Computed values

When Pb_In in InZr₅ (#189) (1/6 substitution) is calculated with r²SCAN, the a-axis length is 5.555 Å, the length of lattice vector c is 5.181 Å, the average nearest-neighbor distance at the 12-coordinate dopant site is 3.190 Å and the change in average atomic volume is 0.235 %. We ran r2SCAN+D3(BJ) on neutral V_In (next to 10 In and 2 Y) in In₇Y (#225) (cell size N_atoms = 32) and found that its mean density of states in a window of roughly ±0.4 eV centred on E_F is 0.478 states/eV per atom. We ran r²SCAN on CeNi2As2 (P4/nmm) and found that its a-axis length is 4.216 Å, its length of lattice vector c is 9.171 Å, its density ρ is 8.301 g cm⁻³, its avg. NN distance r_NN is 2.510 Å and its minimum distance between any two atoms is 2.350 Å. We ran r²SCAN on GaRu₄Zr₃ (#12) and found that its a-axis length is 7.833 Å, its cell length b is 4.524 Å, its length of lattice vector c is 7.825 Å, its density ρ is 9.502 g cm⁻³, its avg. NN distance r_NN is 2.709 Å and its average distance from Zr to its 8 nearest neighbors is 2.768 Å. We ran r²SCAN on the (110) surface of Pb2Sn4S3Se3 (P2/m) (3.6 Å film) and found that its avg. NN distance r_NN is 2.610 Å, its film thickness measured between the outermost atomic centers is 3.103 Å and its minimum distance between any two atoms is 2.443 Å. We ran r²SCAN on MnUBa₂O₆ (#225) and found that its maximum local spin moment is 4.385 μB. We ran HSE on an InCuS₂(0 1 0) slab (#33) (film 3.9 angstroms in thickness) and found that its conduction band minimum below the vacuum level is 3.62 eV. Measurements on InCuS2 (chalcopyrite, I-42d) find an electron affinity of 4.04 eV. We ran rVV10 on a two-dimensional structure of NiPSe₃ (#12) (1L) (remark: not the ground state) and found that its workfunction is 5.04 eV. When neutral V_In (site 4 of 4) in SnIn₉Mg₂ (#123) (24-atom supercell, elemental reference states) is calculated with TM (remark: doubtful: it includes the strain energy of another functional's geometry), the E_form is 0.84 eV. We ran SCAN+rVV10 on In_Zn (next to 3 Se and 1 Te) in Zn₂Cd₃Se₃Te₂ (#1) (1/6 substitution) (remark: doubtful: the moment doesn't fit the electron count, so bands are partly filled on this k-mesh) and found that its total magnetic moment per cell is 0.834 μB and its maximum local spin moment is 0.171 μB. We ran r²SCAN on NiPdZn10 (Imm2) and found that its average distance from Ni to its 12 nearest neighbors is 2.636 Å. We ran optB88-vdW on LaPdSiGe (Amm2) (remark: doubtful: it includes the strain energy of another functional's geometry) and found that its heat of formation is -0.82 eV atom⁻¹. When ZnFeTi₄ (#123) is calculated with MS0, the calculated E_g is 0.00 eV. When Ti_Sc (13-fold site) in Sc₃Ge₂ (#148) (1/18 substitution) is calculated with r²SCAN, the mean density of states in a window of roughly ±0.4 eV centred on E_F is 0.664 states/eV per atom. We ran r²SCAN on Ti_In (site 2 of 6) in GaIn₆N₂As₅ (#8) (1/18 substitution) and found that its a-axis length is 6.976 Å, its cell length b is 4.028 Å, its length of lattice vector c is 23.57 Å, its average nearest-neighbor distance at the 4-coordinate dopant site is 2.447 Å and its change in average atomic volume is -0.715 %. We ran r²SCAN on a NiTaHf₂(1 1 0) slab (#123) (film 11.0 angstroms in thickness) and found that its calculated E_g is 0.00 eV.